## bare W(110), reaction Mo(MeCp)(CO)2(NO) → O* + C8H7MoNO2* (Mo(MeCp)(CO)2(NO) = dicarbonyl(methylcyclopentadienyl)(nitrosyl)molybdenum) at a full inhibitor layer of butanethiol (bound by BuSH → C4H9* + S* + ½ H2; 2.7 per nm²), 1.48 nm² cell
rev-vdW-DF2//r2SCAN+rVV10 results
remark: not checked against measurements; the inhibitors move aside, over an unknown barrier
reaction energy from the separated reactants to the adsorbed products: -4.26 eV

## gas-phase reaction HfCl3(OEt) → HfCl3(OH) + C2H4
transition-state theory on r2SCAN-D4//PBE0-D3(BJ) results
remark: not checked against measurements
log10(k∞/s⁻¹) at 200 °C: -13.3
log10(k∞/s⁻¹) at 300 °C: -8.6
log10(k∞/s⁻¹) at 400 °C: -5.2

## hydrogenated amorphous silicon carbonitride (a-SiCN:H, 21 at.% H, Si$_{46}$N$_{32}$C$_{26}$H$_{28}$ cell), one HCl molecule
r2SCAN+rVV10 results
remark: not checked against measurements; the glass is a bond-switching model; for the intact gas, which may also react with the glass; may be too low, as a cell with no path isn't counted
barrier to permeation (highest point of the easiest path through the glass, relative to the free gas, median from one cell): 0.84 eV
barrier to permeation with zero-point energy (highest point of the easiest path through the glass, relative to the free gas, median from one cell): 0.88 eV

## single gas-phase pair of neutral Ge and Pt atoms, lowest-energy state found, with respect to the isolated atoms
scalar-relativistic r2SCAN results
remark: not checked against measurements; lacks spin-orbit coupling, which matters here
interaction energy at a separation of 1.6 Å: 5.443 eV
interaction energy at a separation of 1.8 Å: -2.199 eV
interaction energy at a separation of 2 Å: -4.730 eV

## PH3 adsorbed on amorphous Si2N2O with 1.7 NH2, 3.4 OH and 3.4 NH per nm², coverage 0.85 per nm², intact
r2SCAN+rVV10 results
remark: not checked against measurements; one small patch, and a learned potential made the glass; the surface is metastable, as it has a lower form
adsorbate binding energy E$_{b}$ (more negative = stronger binding): -0.34 eV

## disordered RuO2 layer on Ru(0001), with 3.8 OH per nm² (a model of ruthenium's native oxide), reaction aniline → NHPh* + H* (by N-H scission), 1.57 nm² cell, gas at 10 Pa
transition-state theory on r2SCAN+rVV10 results
remark: this method missed its lab check on sticking probabilities; one patch of a glass that a learned potential made; with estimated vibrations
log10 of the pre-exponential factor for the reaction from the adsorbed state in s⁻¹ at 250 °C: 14.0
base-10 logarithm of the unimolecular rate constant from the adsorbed state in s⁻¹ at 250 °C: 2.1

## bare (110) face of NiAl, surface Al atom (bonded to 6 Ni and 2 Al, and to Cl of the adsorbate; 0.2 Å above the adsorbate-free surface's top heavy atom; one of 2 alike) beside intact adsorbed InCl3, coverage = 1.08/nm2
r2SCAN ΔSCF on r2SCAN+rVV10 geometries results
remark: its lab check passed, but had no case like this
Al 2p3/2 binding energy shift relative to the substrate peak: 0.47 eV
initial-state contribution to the Al 2p3/2 core-level shift relative to the substrate peak: 0.59 eV
final-state term of ΔE$_{B}$(Al 2p3/2) relative to the substrate peak: -0.12 eV

## α-cristobalite SiO$_{2}$(101) slab terminated by 4.9 single Si–OH groups per nm² of surface, etch step (*O)3SiF + MeOH(g) → (*O)2SiF(OCH3) + *OH (MeOH breaking the Si-O back bond), cell area 1.63 nm²
transition-state theory on r2SCAN+rVV10 results
remark: this method missed its lab check on barriers; a higher saddle may lie on the way
log10 of the forward rate per vacant site (s⁻¹) from the gas at a reactant partial pressure of 1 Torr and 250 °C: -5.7
log10 of the forward rate per vacant site (s⁻¹) from the gas at a reactant partial pressure of 1 Torr and 600 °C: -2.7
log10 of the rate constant in s⁻¹ for passage from the adsorbed state through the TS at 25 °C: -12.0
log10 of the rate constant in s⁻¹ for passage from the adsorbed state through the TS at 250 °C: -1.6
log10 of the rate constant in s⁻¹ for passage from the adsorbed state through the TS at 600 °C: 3.9

## bare anatase TiO2(101), ordered monolayer of the alcohol C18H38O (R-OH → RO* + H*, R = octadecyl, H* on a surface anion), 5.17 molecules per nm², 2 per cell
rev-vdW-DF2 results
remark: not checked against measurements; protons moved, so the layer isn't quite the equation's product
per-molecule reaction energy ΔE$_{r}$ (from the uncoated surface and gaseous reactant, ΔE$_{r}$ < 0 favorable): -2.43 eV
area-normalized reaction energy with respect to the uncoated substrate and the vapor (negative values favorable): -12.5 eV/nm²

## interstitial H near the interfaces of HfO$_{2}$ over SiO$_{2}$ on Si(001), 0.7 Å into the Si from interface 1, the upper (001) face of Si against SiO2, bonded to 2 Si at charge +1, bonded to 1 Si at charge -1, Fermi level at the VBM of Si, against H2 molecules
r²SCAN results
remark: one site in one model; not checked against measurements
ΔH$_{f}$ (q = +1): 0.61 eV
ΔH$_{f}$ (q = 0): 1.23 eV
ΔH$_{f}$ (q = -1): 1.92 eV

## gaseous RuBr(CO)3⁺, singlet, cation of: bromotricarbonylruthenium
ωB97X-D3(BJ) results
zero-point energy E$_{ZP}$: 0.735 eV
lowest harmonic vibrational frequency: 46 cm-1
maximum harmonic wavenumber ν̃_max: 2297 cm-1

## Sc-doped layered hexagonal GaN (33.3% of cation sites, layers held flat), in-plane lattice fixed to that of wurtzite (0001) at +2% biaxial strain, one Ga$_{32}$Sc$_{16}$N$_{48}$ special quasirandom structure
GGA-PBEsol results
remark: the same calculation in HSE06 missed its lab check
calculated energy band gap (counting any defect levels): 1.85 eV

## the gas-phase dissociative ionization e⁻ + HfHF3 → HfF3⁺ + H + 2 e⁻
ωB97M-V//ωB97X-D3(BJ) results
remark: not checked against measurements
thermochemical threshold at 0 K: 11.44 eV

## amorphous Si3N4 with 4.3 NH2 and 4.3 NH per nm², reaction N-H* + MoF6 → N-MoF5* + HF at a full inhibitor layer of acetic acid (bound by AcOH + NH2* → C2H3O2* + NH3; 4.3 per nm²), less one molecule per cell,, 1.16 nm² cell
rev-vdW-DF2//r2SCAN+rVV10 results
remark: not checked against measurements; its edge-sharing tetrahedra may be unusually reactive; one patch of a glass that a learned potential made; the slab has a lower form
E$_{TS}$ relative to the separated reactants: 0.62 eV
E$_{a}$ from the adsorbed state: 1.15 eV
ΔE$_{TS}$, inhibited minus uninhibited surface, each at its best site: 1.00 eV
reaction energy from the separated reactants to the adsorbed products: -0.69 eV
net reaction energy with reactants and products at infinite separation: -0.26 eV

## Si DB with three C nearest neighbours near the interface of SiO$_{2}$/4H-SiC, polar faces, Si-face (0001) 4H-SiC under study at interface 1 with SiO$_{2}$, defect depth 0.8 Å in the 4H-SiC
HSE06 results
remark: one site in one model; this method missed its lab check
Fermi contact coupling of 29Si at the atom carrying the most spin, charge state 0: -623.7 MHz

## hydrogenated amorphous silicon carbonitride (a-SiCN:H, 39 at.% H, Si$_{36}$N$_{22}$C$_{28}$H$_{54}$ cell), reaction Si-N + H2S → Si-SH + H-N of one molecule with one Si-N bond, at one 1.81 Å bond picked as typical, with the attacked Si bonded to 1 H, 1 N and 2 C, and the leaving N to 3 Si at angles of 109° and 123° to the bond, with the molecule beside it, before it reacts
r2SCAN+rVV10 results
remark: the glass is a bond-switching model
Si–N distance (attacked atom to leaving atom): 1.80 Å
distance from the molecule-derived S to the attacked Si site: 5.36 Å
S(molecule)–H(transferred) distance: 1.35 Å
separation between the departing nitrogen and the hydrogen being transferred: 5.35 Å